DFT results

We ran DFT (r2SCAN) on BeCu2PbSe4 (Ama2) and found that its electronic density of states near the Fermi level (within about 0.4 eV) is 0.400 states/eV per atom and its energy difference ΔE with respect to the I-42m ordered configuration is 22.60 meV per atom.
When AgCu2InNi2 (P3m1) is calculated with DFT-LDA, the electronic density of states near the Fermi level (within about 0.2 eV) is 0.479 states/eV per atom.
We ran DFT-LDA on CrF5 (C2/m) (on the lattice of MoF5) and found that its largest local spin magnetic moment μ_spin is 0.917 μB.
When Hf3Ni4 (I4/mmm) (on the lattice of Ti3Ni4) is calculated with DFT (PBEsol), the electronic density of states near the Fermi level (within about 0.2 eV) is 0.660 states/eV per atom.
When BaBiLi (P63/mmc) (+3.6% shear strain between [0001] and [1-100]) is calculated with DFT (r2SCAN) (remark: doubtful), the effective mass of electrons is 0.37 m₀.
We ran MACE-MPA-0 (machine-learned potential) on Co6Ni2Ru (Immm) and found that its bulk modulus K is 212 GPa.
When Mo2WIr3AlGe2 (Pm) is calculated with DFT (PBEsol), the electronic density of states near the Fermi level (within about 0.2 eV) is 1.020 states/eV per atom.
We ran PET-OMat-S (machine-learned potential) on Al5BaPd2 (Immm) and found that its heat of formation is -0.59 eV/atom.
We ran r2SCAN+rVV10 on Re2O2BrCl3 (C2) and found that its volumetric mass density is 6.340 g/cm3, its average distance from each atom to its closest neighbor is 2.154 Å, its lattice constant a is 5.253 Å, its b-axis lattice constant is 11.21 Å, its lattice parameter c is 5.256 Å and its conventional unit-cell parameter β is 90.04 °.
We ran rev-vdW-DF2 on Nb3S5Te (P31m) (on the lattice of Zr3TeS5) and found that its electronic density of states near the Fermi level (within about 0.2 eV) is 0.844 states/eV per atom.
We ran hybrid DFT (HSE06) on CsTe4TlY2 (P-6m2) (+2.4% biaxial strain in the (0001) plane) and found that its calculated lowest direct bandgap is 2.611 eV, its directionally averaged hole effective mass (harmonic mean) is 0.587 m₀, its strain energy is 7.144 meV per atom and its average in-plane stress (tensile positive) is 1.271 GPa.
We ran r2SCAN+D3(BJ) on BrInSe (P63mc) and found that its average volume per atom is 28.4 Å³/atom.